Computed values

- Hf$_{2}$TiNb$_{3}$O$_{9}$N$_{3}$ (space group P2$_{1}$, No. 4): HSE06 ε$_{inf}$ 6.25, wavenumber of the lowest optical phonon at the Γ point 55 cm^-1, highest Γ-point phonon frequency including LO–TO splitting 829 cm^-1
- SrThP$_{2}$ (space group R$\bar{3}$m, No. 166): r2SCAN ε$_{inf}$ 10.67
- CdInGaGeN$_{4}$ (space group Pc, No. 7): r2SCANh ε$_{inf}$ 5.90, wavenumber of the lowest optical phonon at the Γ point 97 cm^-1, highest Γ-point phonon frequency including LO–TO splitting 778 cm^-1
- Ta3Rh3Sb4 (space group I-43d): r2SCAN ε$_{inf}$ 37.27, wavenumber of the lowest optical phonon at the Γ point 49 cm^-1, highest Γ-point phonon frequency including LO–TO splitting 278 cm^-1